First-principles data

According to r2SCAN+U+rVV10, HgMnCl4 (space group R-3m, rhombohedral) has a m_e* of 0.65 m0.
At the r2SCAN+rVV10 level, Tl3SeF (space group P21/m, monoclinic) shows a m_e* of 0.26 m0.
According to r2SCAN+U, Mn3OF8 (space group Cc, monoclinic) has a m_e* of 4.20 m0.
At the r2SCAN+U level, CuNiRhF6 (space group P42nm, tetragonal) shows a m_e* of 4.90 m0.